Simulation summary

formula & space group & method & bulk modulus [GPa] & measured \\
\hline
LaZnSi & Imma & MACE-MPA-0 (machine-learned potential) & 68 & - \\
CaWO4 & #141 & PET-OMAD-S (machine-learned potential) & 77 & CaWO4 (scheelite, I41/a): bulk modulus 76.5 GPa (single crystal, 298 K, adiabatic) \\